{"formula": "Sb2SSeI2", "case": "sheet, -1.5% biaxial strain in its plane", "xc": "PBEsol+D3(BJ)", "remark": "doubtful", "effective mass of electrons [m₀]": 0.47}